compound  space group  system  method  remark  result
amorphous Ta₂O₅ surface bearing 4.7 OH groups per nm²  -  reaction [C4H9S]* + HfCl4 → Cl* + [C4H9S]HfCl3 at a full inhibitor layer of butanethiol (bound by BuSH + OH* → C4H9S* + H2O; 3.1 per nm²), 1.27 nm² supercell, gas pressure 10 Pa  transition-state theory on ωB97M-V//r2SCAN+rVV10  not checked against measurements; a lower path may exist; from a constrained structure, not a true saddle; in the adsorbed product the ligand only bridges to the surface; one patch of a glass that a learned potential made; the product can fall back, so it assumes a further step that takes 1 s; the products lie above the transition state; the slab has a lower form; the top may be a constrained point on the way into the layer; with estimated vibrations  lg(r_net / s⁻¹) per site, competing pathways excluded, T = 150 °C -7.5; lg(r_net / s⁻¹) per site, competing pathways excluded, T = 250 °C -4.9; lg(r_net / s⁻¹) per site, competing pathways excluded, T = 350 °C -1.1
V_O defect in the interface region of a-SiO₂ on a-InGaZnO₄  -  6.4 Å from interface 1 in a-InGaZnO₄, coordinated by 1 Ga, 1 In and 1 Zn, EF at the a-InGaZnO₄ VBM, chemical potential referenced to O₂ molecules  HSE06  one site in one model; a nearby site is lower; a lower state of another sort isn't counted; a lower structure may be missing; not checked against measurements  E^f (q = +2) -1.56 eV
amorphous InGaZnO4  -  O atom (neighbours Zn at 1.89 Å (which has 4 O), Zn at 1.91 Å (3 O), In at 2.07 Å (5 O); 2.46 Å from the defect) at an O vacancy (charge 0; the missing O was bonded to 1 In, 1 Ga and 1 Zn; nearest metals In at 1.4 Å, Ga at 1.6 Å, Zn at 2.3 Å, Zn at 2.8 Å and Zn at 3.0 Å)  HSE06 on r2SCAN geometries  such values missed their lab check; a learned potential made the glass  electric quadrupole coupling constant C_Q of the O-17 nucleus 3.92 MHz; quadrupole asymmetry parameter η 0.36
amorphous SiO₂ surface bearing 4.1 OH groups per nm²  -  NH3 adsorbed on a full inhibitor layer of (dimethylamino)trimethylsilane (bound by SiMe3(NMe2) + H* → SiC3H9* + C2H7N; 2.8 per nm²), 1.45 nm² supercell  transition-state theory on r2SCAN+rVV10  this method missed its lab check on layers' densities and losses; one patch of a glass that a learned potential made; the slab has a lower form  Arrhenius activation energy for molecular desorption (250 °C) 0.25 eV; log10 of the pre-exponential for desorption of the adsorbed molecule without reaction, in s⁻¹, at 250 °C 14.9; log10 k_des (k_des in s⁻¹) for desorption of the intact molecule at 150 °C 11.9; log10 k_des (k_des in s⁻¹) for desorption of the intact molecule at 250 °C 12.5; log10 k_des (k_des in s⁻¹) for desorption of the intact molecule at 350 °C 12.9; log10 k_des (k_des in s⁻¹) for desorption of the intact molecule at 450 °C 13.1
MoCl₅ on NH-precovered Mo(110) (5.3 NH/nm²)  -  surface cell area 1.12 nm²  rev-vdW-DF2  this method missed its lab check on clean surfaces; the layer rearranges into a higher form than its reference, and a lower one may exist; an adsorbed state may be short-lived; it may split as it lands  binding energy to the surface (negative if bound) -6.00 eV; E_ads − E_ads(clean surface), positive if weaker 0.33 eV
m-HfO₂  -  Cr dopant on a Hf site  r2SCAN with HSE06 band edges  a further charge may be stable; this method missed its lab check  maximum stable charge state, q_max 2 e; lowest stable defect charge state -2 e
cubic InAs  #216  γ-line for a rigid shift of 1/6[112̄] on the (111) plane, slip between the narrowly spaced planes (glide set), biaxial in-plane strain of +2%  r2SCAN  -  length of the slip vector, b 2.544 Å
reaction Al(CH3CH(CH2)CH3)(Cp)* → Al(CH3CH(CH2)CH3)* + (Cp)* on Al-terminated RuAl(100)  -  -  rev-vdW-DF2  this method missed its lab check  intrinsic activation energy of the surface step, from the adsorbed reactant 0.62 eV
tetragonal (P42/nmc) ZrO₂ co-doped with La on 12.5% and Ge on 6.25% of the cation sites, with compensating vacancies on 3.12% of the O sites  -  no applied stress, one SQS realization with cell contents Zr₂₆La₄Ge₂O₆₂  r2SCAN+rVV10  not checked against measurements; the tetragonal cell is distorted, and is tetragonal only on average  calculated band gap (counting any defect levels) 4.22 eV
SiO₂ glass with six Si atoms per OH group (represented by Si₃₆O₇₅H₆)  -  reaction Si-O + H2O → Si-OH + H-O of one molecule with one Si-O bond, site-averaged over 3 representative bonds  rev-vdW-DF2 on r2SCAN+rVV10 geometries  barely checked against measurements; the glass is a bond-switching model; probably about 0.2 eV too low, to judge by coupled cluster on molecules  energy of the activated complex relative to the free gas and the bare glass 1.13 eV; activation energy relative to the molecule's lowest-energy state next to the bond 1.55 eV
the gas-phase dissociative electron attachment e⁻ + SeCl(NEtMe) → Se(NEtMe) + Cl⁻  -  -  ωB97M-V//ωB97X-D3(BJ)  not checked against measurements  thermochemical threshold at 0 K -1.03 eV
CF₂C(O)CHC(CF₃)O* → CF₂C(O)CHC(CF₂)O* + F* on Cu(111)  -  -  harmonic transition-state theory on rev-vdW-DF2  this method missed its lab check on barriers  log10 kf(200 °C) in s⁻¹ 4.4; log10 kf(300 °C) in s⁻¹ 5.9; log10 kf(400 °C) in s⁻¹ 7.0; log10 of the backward rate constant in site⁻¹ s⁻¹ at 300 °C and unit coverages 8.0
LaSn2  Cmmm  r2SCAN structure, axes a < c < b  r2SCAN with spin–orbit coupling  -  Sharvin conductance per unit area through the (111) plane 0.391 ×10¹⁵ S/m²
Pca2₁ Hf₀.₅Zr₀.₅O₂ with 3.12% Sr on cation sites, compensated by vacancies on 1.56% of O sites  -  (001)-oriented film at +3% biaxial strain, single Zr₁₆Hf₁₅SrO₆₃ special quasirandom structure  LDA  not checked against measurements  direction-averaged clamped-strain static permittivity 26.7; static relative permittivity εr along the film normal at constant strain 27.2; average high-frequency dielectric constant ε∞ 5.26; low-frequency dielectric constant along [100], the long axis, at constant strain 22.5; static dielectric tensor component ε22 at constant strain 30.6; clamped static relative permittivity along the polar axis c 27.2
In₂O₃ (space group Ia-3) with 4.17% of the O atoms replaced by Cl (1.9×10²¹ cm⁻³)  -  neutral dopants in a periodic supercell, undoped r2SCAN lattice parameters, without SOC  TASK on r2SCAN geometries  not checked against measurements  electron Fermi energy referenced to the conduction band edge 1.584 eV
aqueous conversion of [Fe(C2H6O7P2)(OH)(H2O)3] (octahedral, sextet, ligand bound by 2 phosphoryl O, protonated at alcohol O and phosphoryl O ×2) to [Fe(C2H5O7P2)(H2O)4] (octahedral, sextet, ligand bound by 2 phosphoryl O, protonated at alcohol O and phosphoryl O)  -  balanced by liquid water; ligand, in any protonation state: 1-hydroxyethane-1,1-diphosphonate  ωB97M-V/SMD//B3LYP-D4 with 12 explicit outer waters and a learned potential's vibrations  not checked against measurements; unsure by about 10 kJ/mol  standard-state Gibbs free energy change (25 °C) 4.0 kJ mol⁻¹